Simulation summary

Within r²SCAN, PtIr₃Al₄ (No. 229) is found to have a ΔEf of -1.0 eV/atom.